[SOGGA] NiSiGe in P4/mmm: density of states within about 0.4 eV of the Fermi level = 0.323 states/eV per atom
[r2SCAN+rVV10] purple gold (AuAl2), Hf(Au) center, 25% Hf doping (remark: doubtful: the k-mesh, or the interpolation on it, may be too coarse): density of states within about 0.4 eV of the Fermi level = 0.375 states/eV per atom
[r2SCAN meta-GGA] Sn4Ge3 in P1, neutral Ge vacancy (site 6 of 6), 28-atom cell: density of states within about 0.4 eV of the Fermi level = 0.267 states/eV per atom
[r2SCAN+SOC] Hf3Rh2NiInAl2 in Cm, V(Rh)^{0} center, 27-atom host supercell: density of states within about 0.4 eV of the Fermi level = 0.483 states/eV per atom